Calculated properties

ferroelectric Pca2_1 Hf0.5Zr0.5O2(001) film sandwiched between Hf(0001) electrodes under short-circuit conditions, 8 cation planes thick, ordered alloy, hcp Hf strained to fit the film, abrupt single-domain model, polarization counted from cubic fluorite, polarized from bottom to top, with one O moved from the film's outermost layer into the electrode at the top interface, one per 79 Å², neutral cell
functional: r²SCAN+rVV10
remark: not checked against measurements; the electrode is strained by up to 5.1%
distance from the emptied site to the nearest Zr (after relaxation): 1.96 Å
distance from the emptied site to the nearest O (after relaxation): 2.24 Å
distance from the emptied site to the nearest Hf (after relaxation): 2.07 Å
distance from the moved O to the nearest Hf (after relaxation): 2.19 Å